crystal	case	method	remark	result
In-Ga-O in the amorphous phase (In:Ga at. ratio 1:2)	Ga atom (bonded to 5 O at 1.86 to 2.05 Å), defect-free, quenched sample 5	LAK on r2SCAN geometries	such values missed their lab check; a learned potential made the glass	NQCC C_Q for Ga-71 -20.0 MHz
Ga-Zn-O in the amorphous phase (Ga:Zn at. ratio 5:1)	Ga atom (bonded to 4 O at 1.84 to 1.86 Å), defect-free, quenched sample 7	LAK on r2SCAN geometries	such values missed their lab check; a learned potential made the glass	NQCC C_Q for Ga-71 -18.4 MHz
In-Ga-O in the amorphous phase (In:Ga at. ratio 2:1)	Ga atom (bonded to 5 O; 2.98 Å from the defect) at an O vacancy holding one H (charge -1; as H on metal; the missing O was bonded to 2 In and 1 Ga; nearest metals Ga at 1.9 Å, In at 2.1 Å, In at 2.3 Å, In at 3.2 Å and Ga at 3.3 Å)	HSE06 on r2SCAN geometries	such values missed their lab check; a learned potential made the glass; metals trap two of the electrons, and in HSE06 such forms are almost never as stable as charge +1	NQCC C_Q for Ga-71 9.8 MHz
amorphous mixed oxide of indium, gallium and zinc in the atomic proportions 2:3:1	Ga atom (bonded to 4 O at 1.83 to 1.88 Å) (the 4th highest in coupling of 5 such), defect-free, quenched sample 3	LAK on r2SCAN geometries	such values missed their lab check; a learned potential made the glass	NQCC C_Q for Ga-71 11.9 MHz
Ga-Zn-O in the amorphous phase (Ga:Zn at. ratio 1:1)	Ga atom (bonded to 4 O; 3.52 Å from the defect) at interstitial H (charge -1; as a hydroxyl; nearest metals Ga at 2.4 Å, Ga at 2.6 Å, Zn at 2.7 Å, Ga at 2.8 Å and Ga at 2.8 Å)	r²SCAN	such values missed their lab check; a learned potential made the glass; metals trap two of the electrons	NQCC C_Q for Ga-71 11.9 MHz; quadrupolar asymmetry 0.53
In-Ga-O in the amorphous phase (In:Ga at. ratio 1:5)	Ga atom (bonded to 5 O; to 4 O without the defect; 2.48 Å from the defect) at interstitial H (charge -1; as a hydroxyl; nearest metals Ga at 2.5 Å, Ga at 2.6 Å, Ga at 2.8 Å, Ga at 3.0 Å and Ga at 3.2 Å)	HSE06 on r2SCAN geometries	such values missed their lab check; a learned potential made the glass; metals trap two of the electrons, and in HSE06 such forms are almost never as stable as charge +1; includes a lasting rearrangement of the glass; the sign means little, as η is near 1	NQCC C_Q for Ga-71 -11.0 MHz
am-Ga2O3	Ga atom (bonded to 5 O at 1.83 to 2.17 Å), defect-free, quenched sample 8	r2SCAN with semicore states	such values missed their lab check; a learned potential made the glass; the sign means little, as η is near 1	NQCC C_Q for Ga-71 -20.8 MHz
amorphous Ga-Zn oxide (Ga:Zn = 2:1)	Ga atom (bonded to 4 O; 3.20 Å from the defect) at an O vacancy holding two H (charge 0; as two H on metals; the missing O was bonded to 2 Ga and 2 Zn; nearest metals Zn at 1.7 Å, Ga at 2.0 Å, Ga at 2.2 Å, Zn at 2.4 Å and Zn at 3.5 Å)	HSE06 on r2SCAN geometries	such values missed their lab check; a learned potential made the glass	NQCC C_Q for Ga-71 16.7 MHz